With DFT-PBEsol, we obtain for a neutral O vacancy in rutile SnO2 (P42/mnm) (24-atom cell, Sn-rich) a formation enthalpy of 1.51 eV.
With DFT-PBE, we obtain for a D022 TiAl3(100) slab (film thickness 7.6 Å) a vacuum work function of 4.35 eV.
With r²SCAN+rVV10, we obtain for a W2MoSi6(001) slab (C222, No. 21) (film thickness 13.2 Å) a calculated band-gap energy of 0.00 eV.
With DFT (r2SCAN), we obtain for MgY2NiAg (Cmmm) (remark: doubtful: it includes the strain energy of another functional's geometry) a formation energy per atom of -0.35 eV/atom.
Calculations on a sheet of monoclinic InSe (C2/m) (4 layers) with HSE06@PBE yield an ionization potential (IP) of 5.82 eV.
Calculations on GaAlN2 (P3m1, No. 156) with DFT (LDA) yield a formation energy per atom of -1.27 eV/atom.
Calculations on a Cd2HgSeTe2(11-20) slab (P3m1, No. 156) (film thickness 4.5 Å) with DFT (LDA) yield an electron affinity χ of 3.82 eV.
With DFT (r2SCAN), we obtain for a neutral Li interstitial (Li_{i}) in Sn5GeSi4 (Cm, No. 8) (30-site supercell, all Δμ = 0 relative to the elemental phases) (remark: doubtful: it includes the strain energy of another functional's geometry) a formation enthalpy of 0.06 eV.
Calculations on a two-dimensional (2D) nanosheet of HfZrN2I2 (R3m, No. 160) (2 ML) with DFT (LDA) (remark: doubtful) yield an ionization potential (IP) of 4.91 eV.
Calculations on Pb2TeS (P4/mmm) with DFT (r2SCAN) (remark: doubtful: the cell and its end members may not have kept one structure) yield an E_mix (ref. PbTe and PbS, both Fm-3m) of 89.53 meV atom⁻¹.
Calculations on the (11-20) surface of Ag3Ge (P-6m2) (4.3 Å film) with DFT-PBE (remark: doubtful: it includes the strain energy of another functional's geometry) yield a γ_surf of 0.81 J/m².
Calculations on CoNiGeSi (Pmc2_1, No. 26) with DFT-PBEsol yield a lattice constant a of 3.232 Å, a cell parameter along the b axis of 5.821 Å, a length of lattice vector c of 5.236 Å, a D_calc of 7.363 g/cc, a mean nearest-neighbour distance of 2.287 Å and a separation of the closest pair of atoms of 2.273 Å.
With DFT-PBE, we obtain for K2AgBi (Cmcm, No. 63) a lattice constant a of 10.80 Å, a cell parameter along the b axis of 8.478 Å, a length of lattice vector c of 6.481 Å, a D_calc of 4.422 g/cc, a mean nearest-neighbour distance of 3.238 Å and a mean K–neighbor distance (15 nearest neighbors) of 4.001 Å.
With PBE0@PBE, we obtain for a slab cut parallel to the (001) plane of ZrGeO4 (thickness ≈ 10 Å, Se substituted for the outermost O) a calculated Eg (direct) of 2.489 eV.
Calculations on a neutral Cu self-interstitial (Cu_{i}) in α-CuAlCl4 (24 atoms per supercell) with DFT (r2SCAN) yield a total spin moment ms of the cell of 1 Bohr magnetons and a largest atomic spin magnetic moment of 0.170 Bohr magnetons.
With DFT-PBEsol, we obtain for a neutral Se vacancy (V_{Se}) (next to 2 Bi and 4 Sb) in a sheet of BiSb3Se2Te4 (20 atoms per supercell) an ionization potential (IP) of 4.44 eV.
Calculations on Nb2AsP (Imm2, No. 44) with DFT-PBE (remark: doubtful: it includes the strain energy of another functional's geometry) yield a formation energy per atom of -0.82 eV/atom.
With DFT (r2SCAN), we obtain for the (11-20) surface of InGa2PAs2 (P3m1) (4.0 Å film) a calculated band-gap energy of 2.00 eV.
With DFT-PBEsol, we obtain for a Fe(111) slab (Fm-3m, No. 225) (film thickness 3.9 Å) a γ_surf of 2.91 J/m². In experiments on Fe (bcc, Im-3m), the mean surface energy is 2.1 J/m².
With DFT-PBE, we obtain for a neutral Ge vacancy (V_{Ge}) (site 2 of 4) in Ge2Si (P-1, No. 2) (24-atom simulation cell, Ge-rich chemical potentials) a formation enthalpy of 2.40 eV.
With DFT (r2SCAN), we obtain for a N substitutional on O (N_{O}) in HfOTe (P3m1, No. 156) (with 25% nitrogen) a density of electronic states g(E) within roughly 0.4 eV on either side of the Fermi level of 0.129 states/eV per atom.
With HSE06@PBE, we obtain for HfO2 (Pbca, No. 61) a calculated largest spacing between adjacent energy levels near the Fermi level of 6.156 eV and a calculated HOMO-LUMO energy gap ΔEHL of 6.156 eV. Measurements on HfO2 (phase not stated) find a band gap of 6.0 eV.
Calculations on a sheet of WSSe (R3m) (1 layer) with DFT-PBE (remark: doubtful) yield a CBM effective mass of 0.66 mₑ.
Calculations on a neutral Cu-on-Al antisite in chalcopyrite CuAlS2 (I-42d) (32-atom cell, from the pure elements) with DFT (r2SCAN) yield a formation enthalpy of 2.76 eV.
With DFT (LDA), we obtain for FePTe3 (R-3, No. 148) (remark: doubtful: it includes the strain energy of another functional's geometry) a formation energy per atom of -0.08 eV/atom.
With DFT-PBEsol, we obtain for Fe substituting for Al in InAlN2 (P3m1) (under +1.6% of biaxial strain in the (0001) plane (on the ordered crystal's own axes), 1 in 9) a lattice constant a of 3.360 Å, a length of lattice vector c of 5.400 Å, an average nearest-neighbor distance at the 4-coordinate dopant site of 2.030 Å and a lattice volume change on a per-atom basis of 0.059 %.
Calculations on Ge2Si3 (Cm) with DFT-PBEsol yield a lattice constant a of 12.97 Å, a cell parameter along the b axis of 3.914 Å and a length of lattice vector c of 9.583 Å.
With DFT (r2SCAN), we obtain for a KHS(110) slab (P2_1/m, No. 11) (film thickness 9.5 Å) (remark: doubtful: it includes the strain energy of another functional's geometry) a γ_surf of 0.14 J/m².
With DFT-PBE, we obtain for the (100) surface of CoB (Pnma) (12.9 Å film) a mean nearest-neighbour distance of 1.940 Å, a film thickness (nucleus to nucleus) of 11.81 Å and a separation of the closest pair of atoms of 1.801 Å.
With SevenNet-l3i5 (machine-learned potential), we obtain for MnCoPtNi (Pmm2, No. 25) a softest optical mode frequency at q = 0 (negative if unstable) of 108.8 cm⁻¹.
Calculations on Cd3CoSe3S (Amm2) with DFT-PBE yield a D_calc of 5.189 g/cc, a mean nearest-neighbour distance of 2.525 Å, a lattice constant a of 4.192 Å, a cell parameter along the b axis of 8.483 Å, a length of lattice vector c of 11.97 Å and a mean S–neighbor distance (4 nearest neighbors) of 2.514 Å.
With DFT-PBEsol, we obtain for the (0001) surface of TiOF (R-3m) (11.5 Å film) a vacuum work function of 4.04 eV.